formula, space group, functional, remark, ΔHf [eV/atom]
triclinic MoCo₃Si₃Ge, P1, rMS-RPBEl, doubtful: it includes the strain energy of another functional's geometry, -0.31
tetragonal Cs₂RuF₂Br₄, I4/mmm, PBEsol, -, -1.54